Computed values

the reaction CH3OH* → CH3* + OH* on Rh(111) precovered with 3.0 PF3 per nm², 1.01 nm² cell
functional: rev-vdW-DF2
remark: not checked against measurements
reaction energy (each species adsorbed separately): -0.07 eV

reaction TaH(NH2)Cp2* → Ta(NH2)Cp2* + H* on N-terminated ε-TaN(10-11)
functional: rev-vdW-DF2
remark: this method missed its lab check; an adsorbate's ring lies on the surface, and has nearly left its metal
activation barrier from the adsorbed reactant: 0.86 eV